Relaxed structures from a DFT study of dicobalt hexacarbonyl tert-butylacetylene adsorbed on hydroxylated anatase TiO2(001), with 4.7 terminal OH per nm²

They can include metastable forms and reference structures, such as a clean host or a free molecule. Learned potentials proposed many of the starting structures, and made any amorphous part.

A slab (C12Co2H22O84Ti36), relaxed in r2SCAN+rVV10 with the first 63 atoms held:
156
Lattice="11.3252 0 0 0 11.3252 0 0 0 36" pbc="T T F"
H 8.209 0.358 5
H 1.219 0.565 5.51
H 5.074 3.08 5.616
O 7.602 0.597 5.709
H 11.316 2.146 5.725
O 0.296 0.587 5.818
O 3.492 0.589 5.821
H 3.692 1.567 5.768
H 7.426 2.144 5.76
O 11.254 3.138 5.788
O 4.137 3.077 5.883
O 7.269 3.125 5.881
O 0.017 5.879 6.621
O 3.733 5.895 6.627
O 7.56 5.909 6.598
O 11.28 9.149 6.622
O 3.805 9.166 6.598
O 7.571 9.197 6.658
Ti 11.31 4.165 7.205
Ti 3.755 10.856 7.22
Ti 7.536 10.867 7.233
Ti 3.772 4.221 7.28
Ti 7.527 4.213 7.252
Ti 11.322 10.812 7.269
Ti -0.001 7.499 7.414
Ti 3.772 7.538 7.405
Ti 7.549 7.511 7.417
O 9.453 11.131 7.65
O 5.666 11.151 7.643
O 1.909 3.917 7.657
O 9.411 4.004 7.693
O 5.644 4.198 7.778
O 5.663 7.532 7.775
O 9.434 7.519 7.785
O 1.884 7.566 7.78
O 1.871 10.9 7.752
O 3.765 3.738 9.233
O 7.541 3.722 9.218
O 11.323 3.737 9.187
O 7.551 11.246 9.197
O 11.315 11.25 9.237
O 3.781 11.277 9.204
O 3.774 7.502 9.328
O 7.546 7.479 9.333
O 11.324 7.494 9.337
Ti 1.874 3.714 9.639
Ti 9.431 3.734 9.633
Ti 5.655 11.305 9.639
Ti 9.438 11.298 9.65
Ti 5.659 3.75 9.663
Ti 1.887 7.501 9.727
Ti 5.658 7.518 9.728
Ti 9.437 7.51 9.728
Ti 1.89 11.271 9.658
O 1.877 1.839 10.058
O 5.665 1.846 10.059
O 9.434 1.844 10.06
O 1.883 5.615 10.093
O 5.657 5.631 10.125
O 9.435 5.617 10.103
O 1.894 9.389 10.119
O 5.66 9.404 10.093
O 9.427 9.398 10.096
O 5.641 11.29 11.609
O 9.441 11.294 11.637
O 1.875 3.718 11.669
O 5.66 3.72 11.693
O 9.435 3.723 11.679
O 1.89 7.507 11.685
O 5.661 7.522 11.697
O 9.424 7.512 11.682
O 1.883 11.294 11.653
Ti 1.887 9.41 12.037
Ti 5.651 9.411 12.03
Ti 9.429 9.414 12.028
Ti 5.651 1.832 12.086
Ti 1.88 1.856 12.105
Ti 9.431 1.866 12.095
Ti 1.892 5.599 12.107
Ti 5.664 5.59 12.12
Ti 9.432 5.604 12.121
O 3.769 9.421 12.439
O 7.541 9.426 12.422
O 11.32 9.387 12.423
O 3.758 1.841 12.539
O 7.551 1.81 12.508
O 11.314 1.809 12.545
O 0.003 5.596 12.537
O 3.781 5.619 12.531
O 7.542 5.606 12.559
O 5.669 1.476 13.99
O 1.908 5.905 14.035
O 9.441 5.919 14.044
O 9.433 9.404 13.981
O 1.881 9.459 13.987
O 5.653 9.47 13.984
O 1.871 1.712 14.095
O 9.413 1.712 14.09
O 5.643 5.816 14.093
Ti 7.538 9.419 14.337
Ti 11.321 9.403 14.333
Ti 3.764 9.454 14.36
Ti 0.003 1.437 14.519
Ti 3.784 1.443 14.52
Ti 7.546 1.402 14.479
Ti 0.011 6.064 14.5
Ti 3.782 6.103 14.506
Ti 7.552 6.07 14.537
O 0.034 7.777 15.109
O 3.775 7.78 15.105
O 7.515 7.785 15.118
O 7.588 11.062 15.136
O 11.282 11.092 15.092
O 3.747 11.081 15.159
O 4.027 2.527 15.897
O 7.231 2.534 15.897
O 0.051 5.021 15.912
H 3.873 3.511 16.005
H 0.013 4.027 16.022
O 3.67 5.059 16.019
O 7.626 5.092 15.996
O 11.257 2.471 16.05
H 7.584 4.102 16.063
H 6.301 2.534 16.186
H 9.479 7.839 16.54
H 10.616 2.206 16.724
H 3.026 5.332 16.689
H 6.71 8.877 17.316
O 1.788 9.554 17.251
O 9.458 0.61 17.616
C 9.606 8.036 17.59
C 0.777 9.511 17.787
O 1.832 6.43 18.033
C 9.84 10.919 17.989
H 6.953 6.538 18.225
C 6.755 9.301 18.321
H 7.207 10.292 18.267
O 9.417 4.386 18.396
C 0.774 6.663 18.408
C 9.794 5.439 18.628
Co 10.518 9.433 18.599
C 8.939 8.244 18.727
H 5.734 9.414 18.691
Co 10.465 7.017 19.001
C 6.896 6.974 19.224
C 7.543 8.369 19.257
H 5.845 7.055 19.509
H 7.39 6.302 19.928
C 10.773 9.902 20.298
C 7.523 8.923 20.68
H 7.921 9.939 20.708
C 10.513 6.94 20.785
H 6.498 8.948 21.056
H 8.115 8.303 21.354
O 10.937 10.194 21.39
O 10.532 6.876 21.925
